DFT results

Mg2CrRh9 (#123)
functional: r2SCAN
remark: metallic, and in good metals electrons carry most of the heat
bulk over shear modulus: 2.20
longitudinal sound speed: 5.74 km/s
transverse sound speed: 3.05 km/s
mean sound speed: 3.41 km/s
Debye temperature: 422 K
minimum lattice thermal conductivity: 1.1 W/(m K)

Cr4RuPd (F-43m)
functional: r2SCAN
net magnetic moment: 0.00 μB per atom

TiPdAg2 (#99)
functional: r2SCAN
bulk modulus: 122 GPa

Ti2MnAl3 (P63/mmc)
functional: r2SCAN
field gradient Vzz (Ti): 0.58 ×10²¹ V/m²
field gradient's asymmetry (Ti): 0.92
quadrupole coupling size (Ti): 3.44 MHz
highest NQR line (Ti): 0.670 MHz
field gradient Vzz (Mn): 1.01 ×10²¹ V/m²
field gradient's asymmetry (Mn): 0.62